calcium cadmium arsenide CaCd2As2 (P-3m1, no. 164) by SevenNet-0 (machine-learned potential) (remark: without LO-TO splitting) -> highest zone-center phonon 160 cm-1
Ti2CN (R-3m, no. 166) by PET-MAD-S 1.6 (machine-learned potential) -> formation energy -1.57 eV/atom
TiSn2S4Se2 (P-3m1), +1.6% biaxial strain in the (0001) plane, other dimensions held by PBE+D3(BJ) -> calculated smallest direct gap 0.352 eV
tungsten palladium silicide WPdSi (I4mm, no. 107) by revPBE (remark: doubtful: it includes the strain energy of another functional's geometry) -> formation energy 0.03 eV/atom
C11b WSi2, uniaxially strained by +2% along [001], zero transverse strain by LDA (VWN) -> density of states within about 0.2 eV of the Fermi level 0.107 states/eV per atom
chalcopyrite-type LiPN2, biaxial ε_∥ = -0.5%, (001) plane by GGA-PBE -> lattice constant a 4.537 Å, lattice constant c 7.362 Å, density 2.889 g/cm³, mean distance to the nearest neighbour 1.762 Å, shortest distance from P to its first shell of neighbours 1.652 Å, longest distance from P to its first shell of neighbours 1.652 Å [measured: unstrained LiPN2 (I-42d): a = 4.575, c = 7.118 Å]
gallium silicide GaSi2 (P-3m1, no. 164) by LDA -> mean Fermi velocity 12.53 10⁵ m/s
scandium indium nitride Sc2InN3 (P-3m1, no. 164), biaxial ε_∥ = +1.2%, (0001) plane by r²SCAN -> calculated smallest direct gap 2.617 eV
W2Mo2Se3Te5 (P3m1, no. 156), uniaxial [0001] strain of -1% by GLLB-SC -> calculated smallest direct gap 0.506 eV
Co2Ni2SiGe3 (Pm, no. 6) by GGA-PBEsol -> volume 12.6 Å³/atom
MnTi2ZrO6 (R3) by GGA-PBEsol (remark: doubtful) -> formation energy -2.73 eV/atom
intermetallic CuIn4 (C2/m, no. 12), 6 GPa by GGA-PBEsol -> density of states within about 0.2 eV of the Fermi level 0.406 states/eV per atom
strontium vanadium oxide Sr2V6O13 (Cm, no. 8) by PBE+U -> lattice constant a 14.83 Å, lattice constant b 3.962 Å, lattice constant c 9.096 Å, β of the conventional cell 97.70 °
WAsBr (P-6m2, no. 187), 2 GPa by rev-vdW-DF2 -> change in volume -3.302 %
cubic CsPbI3, 4 GPa by GW (G₀W₀@PBE) -> calculated band gap 1.32 eV
intermetallic RhAl4 (I4/m, no. 87) by MACE-MPA-0 (machine-learned potential) -> lowest optical phonon at the zone centre (negative if imaginary) 104.5 cm⁻¹